Simulation summary

We ran r2SCAN with HSE06 band edges on Si at the Al position (SiAl) in alumotantite (aluminum tantalate) (growth conditions giving the lowest defect formation energy) (remark: further charges may be stable) and found that its defect formation energy at mid-gap is -0.88 eV.

When Gd at the Ba position (GdBa) in barium arsenate (R3̄m, rhombohedral) (Wyckoff 3a (0, 0, 0), at the chemical potential limit that most favors the defect) is calculated with r2SCAN with HSE06 band edges, the defect formation energy at mid-gap is 0.86 eV.

We ran r2SCAN+rVV10 with HSE06 band edges on an Al interstitial (Alᵢ) in GaAl₂Sb₃ (Cc, monoclinic) (growth conditions giving the lowest defect formation energy) (remark: further charges may be stable) and found that its defect formation energy at mid-gap is 1.77 eV.

When La at the Ba position (LaBa) in Ba₂HfTiO₆ (P4mm, tetragonal) (growth conditions giving the lowest defect formation energy) is calculated with r2SCAN with HSE06 band edges (remark: further charges may be stable), the defect formation energy at mid-gap is -0.84 eV.

When Sb at the Ge position (SbGe) in barium digermanate (Cmce, orthorhombic) (Wyckoff position 8f (0, 0.17, 0.82), at the chemical potential limit most favorable to the defect) is calculated with r2SCAN with HSE06 band edges (remark: further charges may be stable), the defect formation energy at mid-gap is -0.58 eV.

We ran r2SCAN with HSE06 band edges on a S-on-F antisite defect (SF) in BaAuSF (Cmme, orthorhombic) (growth conditions giving the lowest defect formation energy) and found that its defect formation energy at mid-gap is 0.94 eV.

When Co at the Sc position (CoSc) in wolframite-type scandium tantalate (P2/c, monoclinic) (growth conditions giving the lowest defect formation energy) is calculated with r2SCAN with HSE06 band edges, the defect formation energy at mid-gap is 0.41 eV.

We ran r2SCAN with HSE06 band edges on Sb at the Sn position (SbSn) in In₂SnO₅ (Cmcm, orthorhombic) (growth conditions giving the lowest defect formation energy) and found that its defect formation energy at mid-gap is -1.36 eV.

When Nb on U's site in PbUO2(SeO3)2 (Pmc21) (in the growth that favours it most) is calculated with r2SCAN with HSE06 band edges, the defect formation energy at mid-gap is 1.97 eV.

When Cr at the vanadium position (Cr_V) in tetragonal scheelite bismuth vanadate (growth conditions giving the lowest defect formation energy) is calculated with r2SCAN with HSE06 band edges (remark: further charges may be stable), the defect formation energy at mid-gap is 0.14 eV.

We ran r2SCAN with HSE06 band edges on Mn at the Rh position (MnRh) in ZnRh₂Se₄ (Fd3̄m, cubic) (growth conditions giving the lowest defect formation energy) and found that its defect formation energy at mid-gap is 0.53 eV.

When a Hf interstitial (Hfᵢ) in pyrochlore lanthanum hafnate (Fd3̄m, cubic) (growth conditions giving the lowest defect formation energy) is calculated with r2SCAN with HSE06 band edges (remark: further charges may be stable), the defect formation energy at mid-gap is -0.31 eV.

When W on Nb's site in Sr2DyNbO6 (P21/c) (in the growth that favours it most) is calculated with r2SCAN with HSE06 band edges, the defect formation energy at mid-gap is -1.24 eV.

We ran r2SCAN with HSE06 band edges on a Ba-on-Ag antisite defect (BaAg) in BaAg₂O₂ (I4₁/amd, tetragonal) (in equilibrium with the host's decomposition products) and found that its defect formation energy at mid-gap is 1.69 eV.

When Fe at the In position (FeIn) in bixbyite indium oxide (Wyckoff 8a (0, 0, 0), at the chemical potential limit that most favors the defect) is calculated with r2SCAN with HSE06 band edges, the defect formation energy at mid-gap is 0.52 eV.

We ran r2SCAN with HSE06 band edges on vanadium at the Cu position in copper(III) oxide (Fdd2, orthorhombic) (in equilibrium with the host's decomposition products) (remark: further charges may be stable) and found that its defect formation energy at mid-gap is -0.03 eV.

When interstitial Cd in Cd3ZnS4 (P-43m) (in the growth that favours it most) is calculated with r2SCAN with HSE06 band edges (remark: further charges may be stable), the defect formation energy at mid-gap is 0.59 eV.

We ran r2SCAN with HSE06 band edges on a Ge-on-Hf antisite defect (GeHf) in Hf₃GeO₈ (I4̄2m, tetragonal) (Wyckoff position 4d (0, 0.5, 0.25), growth conditions most favorable for the defect) (remark: further charges may be stable) and found that its defect formation energy at mid-gap is 0.31 eV.

We ran r2SCAN with HSE06 band edges on Al at the Ge position (AlGe) in CaIrO3-type magnesium metagermanate (growth conditions giving the lowest defect formation energy) (remark: further charges may be stable) and found that its defect formation energy at mid-gap is 0.35 eV.

We ran r2SCAN with HSE06 band edges on europium at the scandium position in ScAlO3 perovskite (in the growth that favours it most) and found that its defect formation energy at mid-gap is 0.89 eV.

We ran r2SCAN with HSE06 band edges on Al at the Sc position (AlSc) in cubic scandium oxide (Ia3̄, cubic) (Wyckoff 8a (0, 0, 0), at the chemical potential limit that most favors the defect) and found that its defect formation energy at mid-gap is 0.65 eV.

We ran r2SCAN with HSE06 band edges on O at the F position (OF) in Ag₂HfF₆ (P6̄2m, hexagonal) (Wyckoff position 3f (0.23, 0, 0), growth conditions most favorable for the defect) (remark: further charges may be stable) and found that its defect formation energy at mid-gap is 1.69 eV.

We ran r2SCAN with HSE06 band edges on Si at the vanadium position (Si_V) in BiMgVO₅ (P2₁/c, monoclinic) (growth conditions giving the lowest defect formation energy) (remark: further charges may be stable) and found that its defect formation energy at mid-gap is 0.49 eV.

We ran r2SCAN with HSE06 band edges on Mg at the Sc position (MgSc) in Sr₂ScTaO₆ (P2₁/c, monoclinic) (growth conditions giving the lowest defect formation energy) (remark: further charges may be stable) and found that its defect formation energy at mid-gap is -0.50 eV.

When Mn at the Cd position (MnCd) in HgCd₂Te₃ (Cmc2₁, orthorhombic) (growth conditions giving the lowest defect formation energy) is calculated with r2SCAN+rVV10 with HSE06 band edges, the defect formation energy at mid-gap is 0.06 eV.

When Mo at the Te position (MoTe) in tellurium trioxide (R3̄c, rhombohedral) (in equilibrium with the host's decomposition products) is calculated with r2SCAN with HSE06 band edges, the defect formation energy at mid-gap is 0.43 eV.

When Sc at the Hf position (ScHf) in m-hafnium oxide (growth conditions giving the lowest defect formation energy) is calculated with r2SCAN with HSE06 band edges, the defect formation energy at mid-gap is -0.39 eV.

When F vacancy in Nb2OF8 (P2/c) (site 4g at 0.46 0.1 0.08, in the growth that favours it most) is calculated with r2SCAN+rVV10 with HSE06 band edges, the defect formation energy at mid-gap is -0.95 eV.

When a Ba interstitial (Baᵢ) in hexagonal perovskite Ba₅Ta₄O₁₅ (growth conditions giving the lowest defect formation energy) is calculated with r2SCAN with HSE06 band edges, the defect formation energy at mid-gap is 1.88 eV.

When a N-on-O antisite defect (NO) in Ba₄B₂ON₄ (Cmce, orthorhombic) (growth conditions giving the lowest defect formation energy) is calculated with r2SCAN with HSE06 band edges, the defect formation energy at mid-gap is 1.05 eV.

We ran r2SCAN with HSE06 band edges on a Bi-on-Ba antisite defect (BiBa) in BaBi₂B₄O₁₀ (P2₁/c, monoclinic) (growth conditions giving the lowest defect formation energy) (remark: further charges may be stable) and found that its defect formation energy at mid-gap is 0.74 eV.

When K at the Ba position (KBa) in BaSn₂O₃ (C2/c, monoclinic) (growth conditions giving the lowest defect formation energy) is calculated with r2SCAN with HSE06 band edges, the defect formation energy at mid-gap is -0.07 eV.